Relaxed structures from a DFT study of an O vacancy near the interface of Al2SiO5 on GaN(0001)

They can include metastable forms and reference structures, such as a clean host or a free molecule. Learned potentials proposed many of the starting structures, and made any amorphous part.

A periodic cell (Al60Ga150H8N150O151Si30, charge +2), relaxed in HSE06:
549
Lattice="11.037 11.47 0 -11.92 11.47 0 0.5053 -0.5656 23.5528" pbc="T T T"
N 4.964 6.282 -0.001
N -10.494 10.139 0.049
N -8.34 12.398 0.046
N 3.135 12.398 0.042
N 0.468 1.669 0.079
N 2.696 3.968 0.104
N -3.412 5.554 0.086
N -1.204 7.85 0.078
N -4.251 8.604 0.056
N 7.225 8.607 0.069
N 0.983 10.141 0.059
N -2.109 10.873 0.089
N 9.371 10.875 0.086
N 0.013 13.137 0.069
N 2.243 15.435 0.095
N -3.856 17.025 0.094
N -1.649 19.321 0.076
Ga -3.473 12.197 0.493
Ga 8.009 12.2 0.5
Ga -6.541 12.962 0.501
Ga 4.933 12.972 0.497
Ga 7.122 15.205 0.549
Ga 3.185 19.006 0.537
Ga 1.414 5.3 0.642
Ga -1.612 6.008 0.62
Ga -4.796 6.823 0.626
Ga 3.629 7.534 0.552
Ga -5.637 9.834 0.565
Ga 5.838 9.838 0.578
Ga -8.673 10.56 0.6
Ga 2.807 10.56 0.606
Ga -4.355 15.204 0.556
Ga -7.413 15.985 0.595
Ga 4.059 15.987 0.575
Ga 0.973 16.774 0.636
Ga -2.059 17.485 0.63
Ga -5.234 18.297 0.644
Ga -0.798 3.008 0.655
Ga 0.577 8.334 0.67
Ga -2.552 9.082 0.731
Ga -11.819 11.383 0.724
Ga -0.344 11.384 0.727
Ga -9.679 13.668 0.704
Ga 1.79 13.665 0.695
Ga -1.248 14.473 0.654
Ga 0.136 19.804 0.659
Ga -2.992 20.557 0.733
N -3.886 3.741 2.519
N -5.636 9.879 2.534
N 5.842 9.882 2.544
N -3.455 12.159 2.486
N 8.024 12.161 2.485
N -6.525 12.915 2.489
N 4.95 12.918 2.482
N -4.326 15.209 2.531
N 3.168 19.03 2.536
N -0.793 2.982 2.602
N 1.425 5.296 2.597
N -1.656 6.04 2.58
N -4.762 6.808 2.586
N 3.614 7.56 2.553
N 0.559 8.332 2.604
N -2.537 9.098 2.649
N -8.726 10.617 2.562
N 2.753 10.617 2.57
N -11.829 11.379 2.642
N -0.351 11.378 2.646
N -9.629 13.665 2.63
N 1.844 13.662 2.622
N -1.24 14.447 2.604
N -7.41 15.967 2.572
N 4.064 15.967 2.551
N 0.98 16.765 2.589
N -2.103 17.51 2.589
N -5.201 18.279 2.604
N 0.114 19.802 2.594
N -2.979 20.571 2.65
Ga 0.523 1.702 3.25
Ga -2.574 2.47 3.174
Ga 2.748 3.999 3.203
Ga -0.339 4.769 3.219
Ga -3.437 5.525 3.181
Ga -6.538 6.286 3.167
Ga 4.941 6.288 3.182
Ga 1.882 7.063 3.243
Ga -1.208 7.815 3.237
Ga -4.328 8.589 3.205
Ga 7.152 8.596 3.212
Ga -7.403 9.337 3.174
Ga 4.076 9.34 3.186
Ga -10.481 10.114 3.235
Ga 1 10.115 3.243
Ga -2.133 10.896 3.227
Ga 9.344 10.902 3.226
Ga -5.208 11.653 3.169
Ga 6.269 11.661 3.171
Ga -8.279 12.393 3.197
Ga 3.2 12.397 3.197
Ga -3.016 13.935 3.181
Ga -6.089 14.696 3.172
Ga 5.387 14.7 3.162
Ga 2.307 15.467 3.192
Ga -0.781 16.235 3.215
Ga -3.88 16.992 3.194
Ga 1.438 18.532 3.232
Ga -1.65 19.289 3.235
Ga 0.083 13.169 3.253
N -2.556 2.464 5.134
N -3.429 5.523 5.144
N -6.533 6.286 5.13
N -7.407 9.345 5.143
N -5.2 11.646 5.138
N 6.279 11.653 5.138
N -6.084 14.696 5.147
N 5.392 14.7 5.126
N 0.537 1.695 5.198
N 2.747 3.99 5.17
N -0.332 4.761 5.169
N 4.948 6.287 5.151
N 1.875 7.062 5.195
N -1.205 7.827 5.189
N -4.32 8.588 5.163
N 7.156 8.592 5.17
N 4.074 9.348 5.159
N -10.493 10.118 5.184
N 0.99 10.117 5.196
N -2.114 10.885 5.179
N 9.362 10.891 5.174
N -8.288 12.397 5.16
N 3.192 12.399 5.161
N 0.096 13.16 5.204
N -3.001 13.928 5.152
N 2.302 15.456 5.155
N -0.779 16.224 5.168
N -3.876 16.986 5.166
N 1.424 18.529 5.181
N -1.654 19.296 5.185
Ga 0.094 -0.091 5.822
Ga 2.309 2.205 5.801
Ga -0.793 2.978 5.78
Ga -3.881 3.737 5.763
Ga 4.51 4.509 5.775
Ga 1.432 5.272 5.797
Ga -1.662 6.036 5.778
Ga -4.773 6.792 5.761
Ga 6.707 6.802 5.767
Ga -7.836 7.559 5.787
Ga 3.648 7.567 5.805
Ga 0.56 8.338 5.832
Ga -2.551 9.091 5.794
Ga 8.926 9.102 5.791
Ga -5.651 9.856 5.782
Ga 5.832 9.871 5.79
Ga -8.725 10.611 5.808
Ga 2.757 10.619 5.819
Ga -0.345 11.374 5.83
Ga -3.439 12.147 5.79
Ga 8.041 12.163 5.792
Ga -6.529 12.914 5.773
Ga 4.952 12.926 5.777
Ga 1.873 13.677 5.805
Ga -1.23 14.441 5.782
Ga -4.322 15.199 5.778
Ga 4.069 15.978 5.768
Ga 0.992 16.738 5.787
Ga -2.099 17.505 5.772
Ga 0.114 19.81 5.822
N -0.78 2.982 7.733
N -3.876 3.735 7.722
N -1.645 6.039 7.728
N -4.777 6.787 7.717
N 6.706 6.797 7.734
N -7.837 7.551 7.737
N 8.932 9.095 7.748
N -5.652 9.857 7.743
N 8.058 12.161 7.746
N -6.538 12.918 7.734
N 4.944 12.931 7.731
N -1.222 14.434 7.746
N 4.06 15.979 7.727
N 0.99 16.737 7.739
N -2.089 17.503 7.726
N 0.089 -0.097 7.79
N 2.307 2.2 7.774
N 4.51 4.51 7.751
N 1.442 5.278 7.755
N 3.663 7.558 7.768
N 0.585 8.348 7.797
N -2.54 9.081 7.755
N 5.833 9.872 7.752
N -8.732 10.605 7.777
N 2.752 10.613 7.792
N -0.35 11.362 7.805
N -3.426 12.138 7.752
N 1.867 13.669 7.78
N -4.317 15.189 7.779
N 0.124 19.825 7.779
Ga -0.327 4.759 8.35
Ga -3.427 5.533 8.308
Ga -4.32 8.562 8.345
Ga -5.207 11.645 8.341
Ga 6.281 11.673 8.346
Ga -6.121 14.692 8.342
Ga -0.765 16.222 8.347
Ga -3.862 17.021 8.283
Ga 0.518 1.697 8.375
Ga -2.54 2.479 8.367
Ga 2.746 3.995 8.378
Ga -6.535 6.276 8.401
Ga 4.96 6.278 8.413
Ga 1.905 7.054 8.395
Ga -1.189 7.818 8.369
Ga 7.163 8.587 8.357
Ga -7.415 9.312 8.407
Ga 4.079 9.337 8.419
Ga -2.125 10.849 8.422
Ga 9.352 10.872 8.417
Ga -8.29 12.378 8.392
Ga 3.205 12.393 8.406
Ga 0.095 13.154 8.384
Ga -2.962 13.902 8.352
Ga 5.383 14.72 8.357
Ga 2.311 15.471 8.383
Ga 1.444 18.522 8.377
Ga -1.646 19.297 8.354
Ga -10.491 10.136 8.461
Ga 1 10.129 8.475
N -3.397 5.553 10.241
N 0.502 1.7 10.335
N -2.519 2.503 10.33
N -0.298 4.762 10.306
N -1.129 7.809 10.318
N -4.326 8.547 10.285
N 7.156 8.558 10.299
N -5.217 11.673 10.274
N 6.279 11.701 10.278
N 5.377 14.739 10.308
N -0.765 16.207 10.3
N -3.852 16.999 10.257
N 1.438 18.517 10.31
N -1.625 19.27 10.291
N 2.747 3.989 10.353
N 4.976 6.239 10.419
N 1.95 7.044 10.359
N -7.414 9.278 10.363
N 4.085 9.308 10.386
N -2.17 10.848 10.407
N 9.313 10.863 10.397
N -8.283 12.378 10.36
N 3.203 12.386 10.381
N 0.066 13.147 10.353
N -2.969 13.922 10.384
N -6.101 14.707 10.364
N 2.291 15.47 10.355
N 4.495 17.726 10.372
N -10.5 10.175 10.485
N 0.994 10.157 10.505
Ga -4.309 15.217 10.579
Ga -3.875 3.796 10.847
Ga -5.64 9.842 10.85
Ga -2.076 17.5 10.849
Ga 2.279 2.184 10.862
Ga 1.44 5.283 10.943
Ga -1.639 6.04 10.851
Ga -4.76 6.767 10.903
Ga 6.764 6.787 10.916
Ga 5.872 9.894 10.884
Ga -6.529 12.889 10.942
Ga 4.967 12.945 10.935
Ga 1.85 13.671 10.881
Ga 0.983 16.764 10.945
Ga 0.128 19.794 10.923
Ga -0.77 3.012 10.973
Ga 4.479 4.475 11.043
Ga 0.623 8.312 10.972
Ga -2.561 8.999 10.986
Ga 8.925 9.033 11.008
Ga -0.427 11.391 11.028
Ga 11.044 11.422 11.04
Ga -3.501 12.135 10.993
Ga 8.012 12.2 10.957
Ga -1.196 14.461 10.974
Ga 4.051 15.971 11.036
Ga 3.687 7.544 11.063
Ga -8.658 10.58 11.092
Ga 2.827 10.607 11.126
Ga 3.174 18.976 11.109
H -2.474 8.627 12.467
H -2.9 20.136 12.492
O 5.968 10.225 12.622
O -5.385 10.256 12.582
O 2.217 2.063 12.722
O -3.901 3.853 12.697
O -1.649 5.704 12.704
O -4.609 6.436 12.704
O 1.781 13.56 12.746
O -2.216 17.077 12.668
O 0.434 19.654 12.736
O 1.166 8.167 12.787
O -8.042 10.477 12.83
O 7.893 12.589 12.812
O -6.542 13.133 12.82
O 5.005 13.307 12.793
O 0.671 16.914 12.834
O -5.034 17.987 12.778
O -0.411 0.47 12.86
O -0.332 3.218 12.872
O 4.13 4.092 12.915
O 1.261 5.496 12.853
O 3.29 10.475 12.902
O -0.834 11.831 12.882
O -3.651 12.408 12.883
O -0.849 14.6 12.874
O 3.689 15.644 12.906
O 3.029 18.557 12.888
O 3.82 7.139 13.014
Al 6.664 13.756 13.403
Al 0.607 1.813 13.511
Al -0.286 4.882 13.483
Al -3.251 5.427 13.498
Al 0.169 13.239 13.507
Al -0.84 16.277 13.463
Al -8.122 13.665 13.592
Al 3.418 13.737 13.596
Al 2.211 6.691 13.805
Al 5.511 7.078 13.835
Al -5.148 12.705 13.831
Al -3.571 17.547 13.767
Al 1.603 18.129 13.772
Al -2.361 11.589 13.866
Al 9.074 11.728 13.881
Si -4.938 9.947 14.049
O -3.283 10.004 14.02
O 8.136 10.182 13.986
Si 6.473 9.996 14.098
Si 0.633 8.814 14.193
Si 0.106 20.358 14.155
Al -5.099 7.013 14.332
Si -8.462 10.755 14.346
O -0.923 8.792 14.378
O 1.325 10.236 14.446
Si 2.865 10.838 14.397
Si 3.777 16.266 14.433
O -1.307 20.98 14.388
Si 4.213 4.667 14.466
O -9.897 10.058 14.462
O 6.058 8.511 14.578
O -8.428 12.317 14.635
O -3.331 7.016 14.652
O -5.521 8.631 14.701
O 3.007 12.407 14.667
O -3.021 18.812 14.711
O 5.443 5.606 14.757
O 5.057 17.093 14.841
O -2.686 4.48 14.873
Al -2.552 8.569 14.875
Al 9.07 8.986 14.935
O -3.416 16.163 14.855
O -5.414 11.26 14.951
O -4.885 13.912 15.002
O 0.489 18.972 15.017
O 2.909 5.476 15.088
O 1.24 7.561 15.11
O 6.659 13.861 15.074
O -7.891 14.658 15.143
O 3.627 14.75 15.124
O 2.435 16.992 15.072
O 0.849 1.744 15.172
O 6.005 11.076 15.167
O 0.266 13.138 15.177
O -0.859 16.645 15.226
O -0.257 5.291 15.256
O -2.315 12.19 15.434
O 9.297 12.341 15.449
O -7.756 10.292 15.825
O 3.531 10.291 15.842
Si -1.681 4.78 16.025
Si -2.312 16.234 15.978
Al 0.126 6.77 16.447
O -2.775 9.264 16.399
Al -0.468 18.195 16.43
O 8.743 9.605 16.462
Si -5.242 13.948 16.542
Al 1.091 0.842 16.561
Al -6.262 11.12 16.635
Al 0.646 12.356 16.605
Si 6.236 13.913 16.571
Al 5.186 11.078 16.672
Al 3.244 13.845 16.709
O -1.959 14.798 16.734
O -10.669 10.592 16.809
O -6.589 12.988 16.784
O 4.886 12.967 16.819
Al -8.301 13.881 16.79
O -1.332 3.41 16.864
O -1.765 6.138 16.946
O 0.781 10.63 16.895
O 1.219 14.996 16.904
Al 2.254 16.483 16.941
O 1.801 3.514 17.014
Al 2.788 5.061 17.012
Al -2.448 12.853 16.969
Al 9.065 12.877 17.028
O -2.243 17.512 17.018
O -5.308 15.385 17.201
O 6.092 15.36 17.202
Al -8.78 10.627 17.35
O -9.202 12.441 17.296
O 2.269 12.484 17.31
O -0.804 19.659 17.329
O 1.467 6.195 17.445
O -0.304 8.195 17.352
Al 2.653 10.661 17.397
O 0.966 17.667 17.371
O -4.163 13.09 17.491
O 7.345 13.118 17.526
Al -0.329 14.754 17.595
Al 0.253 3.256 17.731
O 4.042 3.898 17.738
O 3.881 6.609 17.701
O -4.779 6.753 17.7
O -4.934 10.174 17.65
O 3.496 15.326 17.735
O 3.418 18.063 17.677
O 6.698 6.771 17.771
Si -3.316 9.723 17.793
O 6.536 10.159 17.804
O -0.664 12.893 17.841
O -0.144 1.407 17.871
Si 8.164 9.799 17.891
Si -0.049 20.912 17.895
Si 0.394 9.458 17.965
O -9.457 9.043 18.121
Al -3.066 6.732 18.215
O 2.018 9.076 18.199
O -7.24 10.826 18.195
O 4.207 10.804 18.213
O -2.571 11.207 18.215
Al -3.51 18.203 18.256
O 8.885 11.295 18.37
Al 1.935 18.777 18.416
Si -6.175 6.885 18.485
Si 5.308 6.902 18.544
Al 2.418 7.35 18.474
Al 5.06 15.535 18.59
Al -6.332 15.574 18.601
O -3.079 8.457 18.778
O 8.458 8.463 18.76
O -0.709 15.617 19.035
O -0.657 21.698 19.133
O -0.147 4.114 19.183
O -6.473 8.313 19.202
Al -6.016 10.057 19.182
Al 5.421 10.067 19.242
O -0.259 10.222 19.19
Al -1.193 11.648 19.237
O -2.632 5.327 19.259
O 4.939 8.309 19.274
Al 10.345 11.658 19.273
O -3.166 16.79 19.326
O -2.302 2.564 19.44
Al -4.403 13.187 19.376
Al 7.11 13.203 19.398
O -2.797 14.023 19.455
O 4.913 17.053 19.527
O 5.355 5.588 19.568
O -5.735 14.283 19.627
O 5.754 14.29 19.633
Si -1.709 4.104 19.666
Si -2.201 15.575 19.654
O -4.822 11.519 19.933
O 6.602 11.571 20.005
O 1.611 18.427 20.031
O 2.069 6.968 20.068
O -0.776 0.927 20.919
O -1.247 12.385 20.89
O -6.139 10.017 21.057
O 5.332 10.009 21.097
O 1.425 2.574 21.329
O -1.354 3.832 21.296
O 2.323 4.731 21.33
O -2.092 7.309 21.312
O -3.453 9.844 21.348
O 8.01 9.843 21.345
O -10.194 11.095 21.311
O 1.287 11.101 21.318
O -4.283 13.417 21.34
O 7.234 13.48 21.336
O 0.958 14.052 21.331
O -1.778 15.279 21.265
O 1.864 16.207 21.326
O -2.545 18.788 21.316
O -5.143 7.503 21.353
O 6.338 7.491 21.364
O -8.569 9.033 21.374
O 2.913 9.043 21.392
O -7.317 14.072 21.425
O 4.161 14.123 21.409
Al -2.035 2.16 21.546
Al -5.83 5.882 21.499
Al 5.652 5.871 21.527
O 0.303 6.042 21.498
Si 2.398 6.36 21.518
O 4.036 6.68 21.531
O 0.22 8.658 21.469
Si -4.736 10.79 21.468
Si 6.732 10.795 21.492
Al -2.5 13.617 21.522
Si -5.693 14.394 21.526
Si 5.796 14.422 21.5
O -5.249 15.937 21.509
O 6.244 15.966 21.494
O -0.166 17.504 21.483
Si 1.958 17.838 21.486
O 3.594 18.161 21.494
O -0.225 20.124 21.462
Al 0.465 4.239 21.589
Al -6.884 8.446 21.558
Al 4.59 8.433 21.565
Al 0.012 15.713 21.63
Al -3.561 8.131 21.712
Al 7.91 8.134 21.727
Al 0.84 1.001 21.78
Al 3.052 3.212 21.811
Si -9.973 9.592 21.827
Si 1.507 9.598 21.838
Al 0.375 12.469 21.762
Al 2.597 14.689 21.8
Si -0.609 7.324 21.876
Si -1.06 18.793 21.872
H -2.944 5.001 22.62
H -1.596 10.225 22.625
H 9.884 10.228 22.623
H -7.887 11.839 22.58
H 3.586 11.828 22.577
H -3.392 16.477 22.628
N -4.754 11.124 23.247
N 6.727 11.13 23.262
N -2.016 1.937 23.439
N 2.308 6.526 23.394
N -2.466 13.408 23.426
N -5.61 14.158 23.43
N 5.868 14.165 23.412
N 1.864 17.999 23.372
N 0.209 4.174 23.529
N -6.017 5.72 23.53
N -6.859 8.745 23.507
N 4.619 8.74 23.522
N -0.243 15.648 23.545
